DFT results

When BaLaZn3In (P3m1, trigonal) is calculated with r2SCAN meta-GGA (remark: doubtful: the cell and its end members may not have kept one structure), the mixing energy relative to BaLaZn4 and BaLaIn4 in the P6/mmm structure is -28.2 meV atom⁻¹.